{"formula": "TiTa2AlC2", "sg": "P63/mmc", "xc": "r2SCAN", "ρ_calc [g/cc]": 9.876, "mean NN distance [angstrom]": 2.273, "lattice parameter along the a axis [angstrom]": 3.082, "c lattice constant [angstrom]": 18.84, "mean distance between the tantalum site and the 3 closest atoms [angstrom]": 2.149}
{"formula": "MnAl2Pd9", "sg": "#164", "xc": "r2SCAN", "ρ_calc [g/cc]": 10.09, "mean NN distance [angstrom]": 2.716, "lattice parameter along the a axis [angstrom]": 5.492, "c lattice constant [angstrom]": 6.720, "mean Mn–neighbor distance (12 nearest neighbors) [angstrom]": 2.756, "mean Al–neighbor distance (12 nearest neighbors) [angstrom]": 2.740}